Simulation summary

Crystal & Method & Remark & High-frequency dielectric constant \\
\hline
amorphous Ga-Sn-Zn oxide (Ga:Sn:Zn = 1:2:4) & DD-PBE0 & a learned potential made the glass; not checked against measurements & 3.63 \\